Q: What does GGA-PBEsol give for a neutral Nb vacancy defect in hexagonal ordered Ta0.5Nb0.5C (P-6m2) (32-atom host supercell, chemical potentials taken from the elemental phases)?
A: The E_form is 4.94 eV.

Task: estimate the GGA-PBEsol result for a neutral Al-on-In antisite (site 4 of 4) in monoclinic Al2In2AsSb3 (Pm) (32-atom host supercell, chemical potentials taken from the elemental phases) (remark: doubtful: it includes the strain energy of another functional's geometry).
Answer: E_form -0.23 eV

Task: estimate the GGA-PBE result for a neutral C vacancy defect in rhombohedral Si2CGe (R3m) (28-atom host supercell, chemical potentials taken from the elemental phases).
Answer: E_form -0.91 eV

Task: estimate the GGA-PBE result for a neutral Sn vacancy in SnSi7 (Pmm2) (32-atom cell, Si-rich).
Answer: E_form 3.02 eV